First-principles data

At the r2SCAN level, near-interfacial V_O defect with one F atom added, a-Al$_{2}$O$_{3}$ on a-InGaZn$_{4}$O$_{7}$ (0.4 Å into the a-Al$_{2}$O$_{3}$ from interface 2) (remark: one site in one model; not checked against measurements) shows a detachment energy of fluorine as a free atom, with the charge state staying at +1 of 6.74 eV.
According to rev-vdW-DF2, the elementary step (CH$_{3}$)$_{3}$CNH$_{2}$* → CH$_{3}$C(CH$_{3}$)CH$_{3}$* + NH$_{2}$* on the Mo/N termination of β-Mo$_{2}$N(001) has a C-N separation at the saddle point for the dissociating bond of 2.39 Å, a magnitude of the imaginary vibrational wavenumber at the saddle point, slab kept rigid of 187 cm^-1, a Bader charge on the adsorbate in the transition state (net) of -0.39 e and a ZPE correction to the forward barrier of -0.21 eV.
At the a mean-field microkinetic model on optB88-vdW//rev-vdW-DF2 (worse than guessing on published processes) level, thermally driven ALD of Rh on Rh(111) with rhodium 2,4-pentanedionate, Rh(C5H7O2)3, followed by O$_{3}$ (doses: 10 Pa for 2 s then 100 Pa for 10 s, with 5 s purges, acac: acetylacetonate) (remark: this model missed its lab check; the model has no sink for the precursor's carbon, so any that stays limits growth) shows a minimum ALD-window substrate temperature (50–400 °C scanned) of 175 °C.
According to r2SCAN, the point defect Zn$_{Al}$ in zinc-blende AlAs in F-43m has a nearest-neighbor Zn-As distance (charge state 0) of 2.39 Å and a Zn dopant offset from the lattice site at q = 0 of 0.22 Å.
At the LDA level, orthorhombic Pca2_1 Hf$_{0.5}$Zr$_{0.5}$O$_{2}$ with Y and Ga on 6.25% and 6.25% of the cation sites and compensating V_O on 3.12% of the O sites (fully relaxed, one Hf$_{14}$Zr$_{14}$Y$_{2}$Ga$_{2}$O$_{62}$ special quasirandom structure (SQS), single-domain, x_1 along the long axis and x_3 along P, with P referenced to fluorite) (remark: not checked against measurements) shows an elastic constant C$_{44}$ of 73 GPa, an elastic constant C$_{55}$ of 54 GPa and an elastic constant C$_{66}$ of 101 GPa.
At the r²SCAN ΔSCF on HSE06 geometries level, a Si atom (bonded to 4 O at 1.58 to 1.71 Å; 3.1 Å from the defect's centre; 0.4 Å into the amorphous SiO2 from the interface) at interstitial H (charge +1; 2.3 Å into the amorphous SiO2 from the interface) in a stack of amorphous SiO$_{2}$ with an amorphous HfO$_{2}$ overlayer (remark: atoms' shifts narrowly missed their lab check; one small model of the interface; includes a wider rearrangement of the stack; atoms move off their sites; the frozen core made Si's shifts 12% too large in test molecules) shows a Si 2p core-level shift with respect to the mean binding energy in the interior of a-SiO$_{2}$ without the defect of -0.01 eV.
At the r2SCAN level, one B atom captured by the Al monovacancy in TiAl in P4/mmm (B coordinated by 8 Ti and 4 Al) (remark: run without spin, though r2SCAN would give the crystal moments) shows a net Bader charge of boron of -1.55 e and a Bader atomic volume of boron of 17.7 Å³.
At the scalar-relativistic r²SCAN level, an isolated neutral Sn–Au atom pair (lowest state found, E(AB) − E(A) − E(B)) (remark: not checked against measurements) shows an energy relative to the separated atoms at R = 0.4 Å of 8580.8 eV, an energy relative to the separated atoms at R = 0.45 Å of 5981.7 eV, an energy relative to the separated atoms at R = 0.5 Å of 4316.3 eV, an energy relative to the separated atoms at R = 0.6 Å of 2410.0 eV, an energy relative to the separated atoms at R = 0.7 Å of 1391.7 eV and an energy relative to the separated atoms at R = 0.8 Å of 826.0 eV.
At the HSE06 on r²SCAN+rVV10 geometries level, ZrO$_{2}$ in the tetragonal P42/nmc structure with Ba replacing 9.38% of the cations, charge-balanced by vacancies on 4.69% of the O sites (relaxed lattice parameters and positions (zero stress), one Zr$_{29}$Ba$_{3}$O$_{61}$ SQS, no configurational averaging) (remark: the same calculation in r2SCAN+rVV10 missed its lab check; the polar phase is strongly distorted; the tetragonal cell is distorted, and is tetragonal only on average) shows a total energy difference with respect to the polar Pca2_1 polymorph of -48.6 meV per formula unit.
At the HSE06 level, the point defect V$_{N}$ in wurtzite GaN in P6$_{3}$mc (lowest-energy structure taken separately for each charge) (remark: not checked against measurements) shows a change in charged-state formation energy at E$_{F}$ = VBM, q = +1, hydrostatic ΔV/V = -1.5% of -22 meV, a change in charged-state formation energy at E$_{F}$ = VBM, q = +1, hydrostatic ΔV/V = +1.5% of 10 meV, a strain-induced shift in formation energy under -2% in-plane biaxial strain on (001), q = +1, E$_{F}$ = E$_{VBM}$ of -33 meV, a strain-induced shift in formation energy under +2% in-plane biaxial strain on (001), q = +1, E$_{F}$ = E$_{VBM}$ of 67 meV, a formation energy at -1% strain under [100] uniaxial stress relative to the unstrained crystal, charge state +1, energetically most favourable orientation, Fermi level at the valence band maximum of 36 meV and a formation energy at +1% strain under [100] uniaxial stress relative to the unstrained crystal, charge state +1, energetically most favourable orientation, Fermi level at the valence band maximum of 29 meV.
According to rev-vdW-DF2//r²SCAN+rVV10, Si$_{2}$H$_{6}$/α-cristobalite SiO$_{2}$(101), surface groups: 2.4 OSiMe3 nm⁻² + 2.4 OH nm⁻² (not dissociated, surface concentration 0.61E14 cm-2) (remark: not checked against measurements; one of several forms of this termination) has a ΔE$_{ads}$ (negative means binding) of -0.34 eV.
According to ωB97M-V//r²SCAN+rVV10, tricarbonyl(trimethylenemethane)ruthenium adsorbed on a full inhibitor layer of butanethiol (bound by BuSH + OH* → C4H9S* + H2O; 3.3 per nm²) on a-HfO$_{2}$ with a surface OH coverage of 6.7 per nm² (1.19 nm² supercell) (remark: not checked against measurements; one patch of a glass that a learned potential made) has a molecular adsorption energy (negative if bound) of -0.79 eV.
At the r2SCAN level, Ru occupying a Cu site at the coincidence-site-lattice Σ5 (310)[001] symmetric tilt boundary in θ-CuAl$_{2}$ (solute in place of a boundary-plane Cu atom, 1 per 0.91 nm²) (remark: not checked against measurements) shows a segregation energy E$_{seg}$ (zero: solute substituting in bulk CuAl$_{2}$, negative: bound) of -0.01 eV.
According to r2SCAN, interstitial H (charge -1; with two electrons trapped on metals) in amorphous In-Ga-Zn oxide (In:Ga:Zn = 5:1:3) (remark: not checked against measurements; a learned potential made the glass; without the cell's charged background, about 0.2 eV higher per unit of positive charge; with the core hole its sign may differ; most sites may ionize in a larger cell; some sites aren't minima in HSE06; most sites include a lasting rearrangement of the glass; most sites are probably less stable than at charge +1) has a defect-induced change in the average initial-state 1s binding energy of the same non-hydroxyl oxygen atoms within 4 Å of the defect (mean across 16 sites) of -0.02 eV, a minimum over 16 defect sites of the mean initial-state O 1s core-level binding-energy shift of non-hydroxyl O atoms within 4 Å of the defect, relative to the same atoms without the defect of -0.16 eV and an initial-state O 1s core-level shift (CLS) in binding energy, averaged over non-OH O within a 4 Å radius of the defect versus the same atoms in the pristine host, highest among 16 defect sites of 0.17 eV.
At the HSE06 level, the V$_{Si}$-O$_{i}$ associate in 4H-SiC in P6$_{3}$mc (4H polytype, charge +1, spin 1/2, on the hexagonal site of Si, about Cs symmetry, nucleus: Si with 4 C at 1.88 to 1.89 Å, 4.59 Å from the atom with the most spin) (remark: a lower, rearranged state exists) shows a ∫(ρ↑ − ρ↓) dV over the atom's Voronoi cell of 0.006 electrons, a s-orbital spin population in the atom's PAW sphere of 0.001 electrons, a spin-up minus spin-down p occupation in the atom's PAW sphere of 0.003 electrons and a d-orbital spin population in the atom's PAW sphere of 0.001 electrons.
According to r2SCAN, an O atom (bonded to 2 In and 1 Ga at 1.85 to 2.05 Å) in amorphous In-Ga-Zn oxide (In:Ga:Zn = 4:1:1) (defect-free, quenched sample 2) (remark: such values missed their lab check; a learned potential made the glass) has a ¹⁷O NMR quadrupolar coupling parameter C_Q of 4.46 MHz and an asymmetry η$_{Q}$ of the quadrupole coupling tensor of 0.13.
At the DD-PBE0 on HSE06 geometries level, the V$_{Si}$-H$_{i}$ associate in zinc-blende Si$_{0.5}$Ge$_{0.5}$ (an ordered alloy, charge -2, spin 1/2, about Cs symmetry, nucleus: H with 1 Ge at 1.54 Å, part of the defect, 2.69 Å from the atom with the most spin) shows an A$_{iso}$(¹H) of -1.05 MHz, a T(¹H) (A∥ = A$_{iso}$ + 2T) of -1.56 MHz and a ∫(ρ↑ − ρ↓) dV over the atom's Voronoi cell of 0.028 electrons.
At the RPBE on r²SCAN geometries level, ruthenium interstitial in amorphous Ru$_{72}$B$_{28}$ (relaxed from the largest voids, site-averaged) (remark: the same calculation in r2SCAN missed its lab check; a learned potential made the glass; other atoms move most in some hops; a lower path may be missing; single hops understate the barrier to diffusion) shows a single-hop diffusion barrier, easiest hop of 1.71 eV.
According to rev-vdW-DF2//r²SCAN+rVV10, the reaction EtSH → SEt* + H* (dissociative adsorption) on bare Cu(111) (0.88 nm² cell) (remark: not checked against measurements) has an adsorption energy prior to reaction, negative for binding of -0.73 eV, a ΔE$_{rxn}$ from the separated reactants to the product of -1.15 eV and an energy of reaction from isolated reactants to product, at the best site identified of -1.28 eV.
At the PBE0-D3(BJ)//ωB97X-D3(BJ) level, the gas-phase dissociative electron attachment e⁻ + SnMe2Cl2 → SnMeCl2⁻ + CH3 (remark: not checked against measurements) shows an E$_{th}$ (thermochemical, 0 K) of -0.21 eV.
At the r²SCAN-D4//ωB97X-D3(BJ) level, the gas-phase dissociation Se(SMe)2 → Se(SMe) + SMe (remark: not checked against measurements) shows a D_0 of 2.02 eV.
At the HSE06 on r²SCAN geometries level, an O atom (bonded to 3 Ga at 1.85 to 1.93 Å) in amorphous In-Ga-Zn oxide (In:Ga:Zn = 2:3:1) (defect-free, quenched sample 2) (remark: such values missed their lab check; a learned potential made the glass) shows a ¹⁷O NMR quadrupolar coupling parameter C_Q of 4.92 MHz.
According to r2SCAN, V_OH defect (one H inside an O vacancy) in a-In-Ga-Zn-O with In:Ga:Zn = 1:3:2 (charge state 0, H bonded to Ga (1.62 Å), closest O 2.58 Å away from H) (remark: a learned potential made the glass) has a q$_{Bader}$(H) of -0.46 e.
At the DLPNO-CCSD(T)/CBS//B3LYP-D4 plus ωB97M-V/SMD solvation level, HF + Y(OH)$_{2}$(OYF$_{2}$(H$_{2}$O))(H$_{2}$O) → YF$_{3}$(H$_{2}$O) + Y(OH)$_{3}$(H$_{2}$O) in aqueous solution (1 mol dm⁻³ in pure water, undissociated forms, no explicit solvent) (remark: checked against only a few measurements; the continuum hydrates HF too weakly) shows a Gibbs free energy of reaction at 25 °C of -33.4 kJ/mol.